| Compound | System | Theory | Remark | Fraction of the b-axis ionic permittivity due to the soft mode | Soft-mode share of the c-axis lattice permittivity |
|---|---|---|---|---|---|
| perovskite SrHfO3 | (111) film at 0% biaxial strain, space group Pnma, pseudocubic axes a ≤ b ≤ c | r2SCAN+rVV10 | this method missed its lab check; r2SCAN+rVV10 missed a lab check of how strain shifts anatase's soft mode | 0.15 | 0.15 |